First-principles data

When Bi$_4$As$_2$Se$_3$S in Cm is calculated with HSE06 hybrid DFT (remark: doubtful: it includes the strain energy of another functional's geometry), the excess enthalpy over a mechanical mixture of C2/m Bi$_2$AsS$_2$ and C2/m Bi$_2$AsSe$_2$ is 0.589 meV per atom. We ran r2SCAN+D4 on Bi$_2$AsSeS in C2/m (remark: doubtful: it includes the strain energy of another functional's geometry) and found that its excess enthalpy over a mechanical mixture of C2/m Bi$_2$AsS$_2$ and C2/m Bi$_2$AsSe$_2$ is -0.807 meV per atom.